First-principles data

optB88-vdW run on Pt3S2Se4 in C2/m, ordered, space group C2/m, 44% unlike pairs (remark: doubtful: it includes the strain energy of another functional's geometry) finished: ΔE relative to the C2/m ordered structure (50% unlike pairs) = 1.286 meV atom⁻¹